Simulation summary

We ran GGA-PBEsol on La2RuAlO6 (space group P4/mmm) (at 7.5 GPa) and found that its change in volume is -3.243 %.